DFT results

Within HSE, Pd2Te2IBr3 in Pm is found to have a calculated lowest direct bandgap of 1.099 eV. Within r²SCAN, TiBiS2 in P-6m2 is found to have a min. optical phonon freq. at Γ (imag. as negative) of 46.50 cm-1.